Q: What does transition-state theory on ωB97M-V//r²SCAN+rVV10 give for MoO2Cl2 adsorbed on a full inhibitor layer of (dimethylamino)dimethyl(octyl)silane (bound by SiMe2(nOct)(NMe2) + H* → SiC10H23* + C2H7N; 2.8 per nm²) on a-SiO$_2$ slab with 4.1 surface OH per nm² (lateral cell area: 1.45 nm²) (remark: not checked against measurements; one patch of a glass that a learned potential made; the slab has a lower form; with estimated vibrations)?
A: The Arrhenius desorption activation energy of the intact molecule at 400 °C is 0.58 eV, the log10 k$_{des}$ (k$_{des}$ in s⁻¹) for desorption of the intact molecule at 250 °C is 10.8, the log10 k$_{des}$ (k$_{des}$ in s⁻¹) for desorption of the intact molecule at 400 °C is 12.1 and the log10 k$_{des}$ (k$_{des}$ in s⁻¹) for desorption of the intact molecule at 550 °C is 12.8.

Task: estimate the transition-state theory on HSE06-D3(BJ)//r²SCAN+rVV10 result for tricarbonyl(trimethylenemethane)ruthenium adsorbed on hydroxylated (0001) surface of hexagonal La$_2$O$_3$ with 10.0 OH groups per nm² (lateral cell area: 1.20 nm²) (remark: not checked against measurements; includes a rearrangement of the surface; the slab has a lower form; the surface has many forms, and lower ones may exist).
Answer: Arrhenius desorption activation energy of the intact molecule at 250 °C 0.82 eV, log10 k$_{des}$ (k$_{des}$ in s⁻¹) for desorption of the intact molecule at 150 °C 7.4, log10 k$_{des}$ (k$_{des}$ in s⁻¹) for desorption of the intact molecule at 250 °C 9.3, log10 k$_{des}$ (k$_{des}$ in s⁻¹) for desorption of the intact molecule at 350 °C 10.5 and log10 k$_{des}$ (k$_{des}$ in s⁻¹) for desorption of the intact molecule at 450 °C 11.4

Task: estimate the transition-state theory on r²SCAN+rVV10 result for H2O adsorbed on a full inhibitor layer of aniline (bound by aniline + OH* → C6H6N* + H2O; 4.2 per nm²) on a-HfO$_2$ slab with 6.7 surface OH per nm² (lateral cell area: 1.19 nm²) (remark: this method missed its lab check on layers' densities and losses; one patch of a glass that a learned potential made).
Answer: Arrhenius desorption activation energy of the intact molecule at 250 °C 0.95 eV, log10 of the pre-exponential factor for molecular desorption in s⁻¹ at 250 °C 16.2, log10 k$_{des}$ (k$_{des}$ in s⁻¹) for desorption of the intact molecule at 150 °C 4.9, log10 k$_{des}$ (k$_{des}$ in s⁻¹) for desorption of the intact molecule at 250 °C 7.1, log10 k$_{des}$ (k$_{des}$ in s⁻¹) for desorption of the intact molecule at 350 °C 8.6 and log10 k$_{des}$ (k$_{des}$ in s⁻¹) for desorption of the intact molecule at 450 °C 9.6

Task: estimate the transition-state theory on r²SCAN+rVV10 result for dimethylbis(methylcyclopentadienyl)hafnium adsorbed on a full inhibitor layer of aniline (bound by aniline → C6H6N* + ½ H2; 2.7 per nm²), less one molecule per cell, on bare W(110) (1.48 nm² cell) (remark: not checked against measurements; with estimated vibrations).
Answer: Arrhenius desorption activation energy of the intact molecule at 250 °C 1.08 eV, log10 of the pre-exponential factor for molecular desorption in s⁻¹ at 250 °C 18.4, log10 k$_{des}$ (k$_{des}$ in s⁻¹) for desorption of the intact molecule at 150 °C 5.5, log10 k$_{des}$ (k$_{des}$ in s⁻¹) for desorption of the intact molecule at 250 °C 8.0 and log10 k$_{des}$ (k$_{des}$ in s⁻¹) for desorption of the intact molecule at 350 °C 9.6

Task: estimate the transition-state theory on r²SCAN+rVV10 result for RuO4 adsorbed on a full inhibitor layer of butyl(dimethylamino)dimethylsilane (bound by SiMe2(nBu)(NMe2) → SiC8H20N* + ½ H2; 1.3 per nm²), less one molecule per cell, on clean copper (111) surface (lateral cell area: 1.48 nm²) (remark: not checked against measurements; a better pose may have been missed; with estimated vibrations).
Answer: Arrhenius desorption activation energy of the intact molecule at 250 °C 3.86 eV, log10 of the pre-exponential factor for molecular desorption in s⁻¹ at 250 °C 17.0, log10 k$_{des}$ (k$_{des}$ in s⁻¹) for desorption of the intact molecule at 150 °C -28.9, log10 k$_{des}$ (k$_{des}$ in s⁻¹) for desorption of the intact molecule at 250 °C -20.1 and log10 k$_{des}$ (k$_{des}$ in s⁻¹) for desorption of the intact molecule at 350 °C -14.2

Q: What does transition-state theory on rev-vdW-DF2//r²SCAN+rVV10 give for Mo(CO)6 adsorbed on a full inhibitor layer of (dimethylamino)dimethyl(octyl)silane (bound by SiMe2(nOct)(NMe2) → SiC12H28N* + ½ H2; 1.1 per nm²), less one molecule per cell, on clean TiN(100) (lateral cell area: 1.78 nm²) (remark: not checked against measurements; its electronic state is in doubt; with estimated vibrations)?
A: The Arrhenius desorption activation energy of the intact molecule at 250 °C is 1.27 eV, the log10 k$_{des}$ (k$_{des}$ in s⁻¹) for desorption of the intact molecule at 150 °C is 3.8, the log10 k$_{des}$ (k$_{des}$ in s⁻¹) for desorption of the intact molecule at 250 °C is 6.7 and the log10 k$_{des}$ (k$_{des}$ in s⁻¹) for desorption of the intact molecule at 350 °C is 8.6.

Task: estimate the transition-state theory on optB88-vdW//r²SCAN+rVV10 result for bis(hexafluoroacetylacetonato)copper adsorbed on a full inhibitor layer of (dimethylamino)trimethylsilane (bound by SiMe3(NMe2) → SiC5H14N* + ½ H2; 1.9 per nm²) on clean ruthenium (0001) surface (lateral cell area: 1.57 nm²) (remark: not checked against measurements; the adsorbed precursor is ionized, so this holds only at about one per cell; with estimated vibrations).
Answer: Arrhenius desorption activation energy of the intact molecule at 250 °C 1.52 eV, log10 k$_{des}$ (k$_{des}$ in s⁻¹) for desorption of the intact molecule at 150 °C 0.7, log10 k$_{des}$ (k$_{des}$ in s⁻¹) for desorption of the intact molecule at 250 °C 4.2 and log10 k$_{des}$ (k$_{des}$ in s⁻¹) for desorption of the intact molecule at 350 °C 6.5

Task: estimate the transition-state theory on optB88-vdW//r²SCAN+rVV10 result for MoCl5 adsorbed on a full inhibitor layer of phenylphosphonic acid (bound by PhPO3H2 + OH* → PC6H6O3* + H2O; 3.6 per nm²), less one molecule per cell, on amorphous Al2O3 with 7.2 OH per nm² (1.11 nm² cell) (remark: not checked against measurements; one patch of a glass that a learned potential made; the reference layer relaxed to a lower form; the slab has a lower form; with estimated vibrations).
Answer: Arrhenius desorption activation energy of the intact molecule at 400 °C 1.19 eV, log10 k$_{des}$ (k$_{des}$ in s⁻¹) for desorption of the intact molecule at 250 °C 7.7, log10 k$_{des}$ (k$_{des}$ in s⁻¹) for desorption of the intact molecule at 400 °C 10.3 and log10 k$_{des}$ (k$_{des}$ in s⁻¹) for desorption of the intact molecule at 550 °C 11.9